First-principles data

| formula | space group | method | lowest plasma energy Ep over electric-field directions [eV] | principal plasma energy ratio ħω_p,mid/ħω_p,max | integrated solar absorptance A_sol of an optically flat surface [%] | light transmittance τv of a layer of thickness 10 nm under daylight illumination [%] | Q_LSP (−ε′/ε″) at 633 nm | reflectance R at λ = 633 nm [%] |
|---|---|---|---|---|---|---|---|---|
| Ho₃InN | Pm3̄m | r²SCAN | 3.34 | 1 | 52 | 19 | 0.00 | 57 |